Q: What does hybrid DFT (HSE06) give for ordered WS₀.₅Se₁.₅ (P3̄m1, #164)?
A: The calculated bandgap is 0.00 eV.

Task: estimate the SevenNet-l3i5 (machine-learned potential) result for Cs₂SrMgBi₂ (P4̄m2, #115) (remark: without LO-TO splitting).
Answer: top zone-centre optical mode 160 cm^-1

Task: estimate the PBEsol+DMFT result for FePt2 (C2/m).
Answer: largest lasting magnetic moment of any d shell in the paramagnetic regime 2.584 Bohr magnetons and max. d-shell μ_inst 2.818 Bohr magnetons

Task: estimate the DFT (LDA) result for Ga₂Al₄N₃As₃ (Cm, #8) (uniaxial strain ∥ [100]: +1.6%).
Answer: mean density of states in a window of roughly ±0.4 eV centred on EF 0.104 states/eV per atom, elastic strain energy 1.330 meV/atom and uniaxial normal stress (compression negative) 1.512 GPa

Q: What does hybrid DFT (HSE06) give for In₅P₃AsSb (Cm, #8) ((001) plane strained biaxially by +2.25%, remaining dimensions unchanged)?
A: The calculated bandgap is 0.39 eV.

Task: estimate the MGGAC result for Sn₇STe₆ (R3̄m, #166) (in the Pb₇STe₆ lattice).
Answer: calculated bandgap 0.42 eV

Q: What does DFT (r2SCAN) give for BeSe (P4/nmm, #129) (uniaxial strain ∥ [100]: -1%)?
A: The calculated bandgap is 3.19 eV.
Measurements on unstrained BeSe (F-43m) find a band gap of 4.2 eV.

Task: estimate the DFT (LDA) result for TaAuNi2 (I4/mmm) (on the lattice of TaRhNi2).
Answer: mean density of states in a window of roughly ±0.2 eV centred on EF 0.739 states/eV per atom, mean carrier speed at the Fermi energy 2.677 10⁵ m/s and largest local magnetic moment (spin contribution) 0.000 Bohr magnetons